formula  symmetry  system  lab value  functional  result
Cr2TiS4  C2/m  -2% uniaxial strain parallel to [001]  -  SevenNet-0 (machine-learned potential)  strain-induced change in total energy 2.059 meV/atom; uniaxial stress (+ tensile, − compressive) -1.897 GPa
SiGe  Imm2  (010) plane strained biaxially by +1%, remaining dimensions unchanged  -  PET-OMAD-S (machine-learned potential)  strain-induced change in total energy 2.377 meV/atom; mean in-plane normal stress in the tension-positive convention 1.764 GPa
InGa3TeSe3  P3m1  +2% uniaxial strain parallel to [11-20]  -  r²SCAN+D4  strain-induced change in total energy 2.520 meV/atom; uniaxial stress (+ tensile, − compressive) 1.454 GPa
InGaPSb  P3m1  on the lattice of InAlPSb  -  PBE  average nearest-neighbor distance 2.520 Å; mean Ga-site bond distance (CN = 4) 2.595 Å
Nb2W3  Fmmm  (001) plane strained biaxially by +3%, remaining dimensions unchanged  -  PBEsol  average nearest-neighbor distance 2.778 Å; shortest W–neighbor distance in the first coordination shell 2.722 Å; maximum first-shell bond length around tungsten 3.286 Å
SrBaH4  P4/mmm  -  -  PBE  average volume per atom 19.0 Å³/atom
Ga3AlN4  P3m1  biaxial ε_∥ = -0.5%, (10-10) plane  Al0.25Ga0.75N (alloy): optical gap = 4.2 eV (film, nanostructure, 10 K, approximate absorption edge, waveguide layer in GaN quantum dot heterostructure, photoluminescence excitation)  GW (G0W0@PBE)  computed bandgap 3.66 eV
PbGe2SiS5  Cm  on the lattice of PbGe2SiSe5  -  PBE0@PBE  computed minimum direct energy gap 2.587 eV
Th2P2SeS  P2_1/m  at 4 gigapascals  -  MACE-MPA-0 (machine-learned potential)  average volume per atom 21.3 Å³/atom
Sc2InGaN4  P21/m  -1.6% biaxial strain in the (001) plane  -  PET-OMat-S (machine-learned potential)  strain-induced change in total energy 7.827 meV/atom; mean in-plane normal stress in the tension-positive convention -6.989 GPa
Pb2MnO3F  P4/nmm  -  -  PBE+U  unit cell dimension a 3.882 Å; cell length c 13.90 Å
Zn4SnGeSi2N8  P1  -3% uniaxial strain along [100]  -  HSE06@PBE  computed minimum direct energy gap 3.321 eV
AgNi2Al  P3m1  biaxial ε_∥ = -1.2%, (10-10) plane  -  MACE-MPA-0 (machine-learned potential)  average volume per atom 13.5 Å³/atom
K2ClI  R-3m  -  -  PBE  average volume per atom 39.0 Å³/atom
CrZrCN  R3m  in the unit cell of CrTiCN  -  PBE  electronic DOS in a window of about ±0.2 eV centered on the Fermi energy 0.683 states/eV per atom; Fermi-surface average of v_F 2.644 10⁵ m/s; electron spin polarization in an energy window around E_F 48.42 %; largest atomic spin magnetic moment 1.710 Bohr magnetons; direction-averaged Drude plasma frequency 4.630 eV; in-plane Drude plasma frequency 4.343 eV
GaAlAsSb  R3m  -  -  PBE  average volume per atom 26.7 Å³/atom